rhombohedral ZnInGaO4 (R3m), Sn-on-Zn substitution (Sn(Zn)), ordered model, charge +2, no free-carrier scattering, 1e20 defects/cm³, averaged over directions by HSE06 (partly with r²SCAN force constants) + T-matrix and Boltzmann transport (remark: the same calculation in r2SCAN missed its lab check on dopants that give free carriers; the defect's scattering is probably a little low; the real, disordered material conducts heat much less well) → lattice thermal conductivity at 300 K with a boundary scattering length of 20 nm 5.27 W/m-K, lattice thermal conductivity at 300 K with a boundary scattering length of 100 nm 9.11 W/m-K, lattice thermal conductivity at 300 K with a boundary scattering length of 1000 nm 15.4 W/m-K
4H-SiC (P63mc), Ba-on-Si substitution (Ba(Si)), 4H polytype, quasi-cubic (k) Si site, charge -2, no free-carrier scattering, 1e20 defects/cm³ by r²SCAN + T-matrix and Boltzmann transport (remark: this method missed its lab check on dopants that give free carriers; the defect's scattering is probably a little low) → lattice thermal conductivity perpendicular to the c axis at 300 K 130 W/m-K, phonon thermal conductivity parallel to the c-axis at T = 300 K 116 W/m-K